Computed values

amorphous Si82La18 oxide; r²SCAN+rVV10 (remark: a learned potential made the glass); material density 3.096 g/cm^3; E-modulus 64.966 GPa; mean coordination of the cations 4.426; mean bond length ⟨d⟩ 1.846 Å; ΔE_form -3.109 eV atom⁻¹
melt-quenched amorphous Si0.61Zr0.21Ge0.18Ox; r²SCAN+rVV10 (remark: a learned potential made the glass; this method failed its lab check; its conductivities tend to be low); Allen-Feldman thermal conductivity at 300 K 0.666 W m-1 K-1; thermal diffusivity at 300 K 0.364 mm²/s